Q: What does r²SCAN+D3(BJ) give for SnHf2SSe5 in P3m1, trigonal?
A: The lattice constant a is 3.757 Å and the lattice constant c is 18.53 Å.

Task: estimate the DFT-r2SCAN result for a neutral Sc vacancy (site 4 of 6) in YSc6InN8 in R3m (48-atom cell) (remark: doubtful: the moment doesn't fit the electron count, so bands are partly filled on this k-mesh).
Answer: calculated widest gap near the Fermi level 0.992 eV and calculated gap between filled and empty levels 0.000 eV

Task: estimate the DFT (LDA) result for a neutral In vacancy (V_In) in ordered In0.4Ga0.6P in I-4m2, tetragonal (30-atom cell, from the pure elements) (remark: doubtful: it includes the strain energy of another functional's geometry).
Answer: formation energy 4.06 eV

Q: What does DFT-r2SCAN give for B4PAsSb2 in R3m, rhombohedral?
A: The formation energy is 0.13 eV/atom.

Q: What does r²SCAN+rVV10 give for Mg replacing Zn (Mg_Zn) in ZnCo2ScGe2 in P-3m1, trigonal (1 in 6)?
A: The substitution energy is 0.02 eV.

Q: What does DFT-r2SCAN give for a (10-10) film of Fe2Ge (about 11 Å thick, with Pt for the outermost Fe)?
A: The work function is 4.96 eV.

Q: What does HISS give for neutral interstitial N (N_i) in AlNiRh2 in P4/mmm, tetragonal (32-atom cell)?
A: The density of states within about 0.4 eV of the Fermi level is 0.562 states/eV per atom.

Task: estimate the r²SCAN+D3(BJ) result for As replacing S (As_S) (site 1 of 3) in Sn2HfS6 in P-3m1, trigonal (1 in 24).
Answer: substitution energy 2.20 eV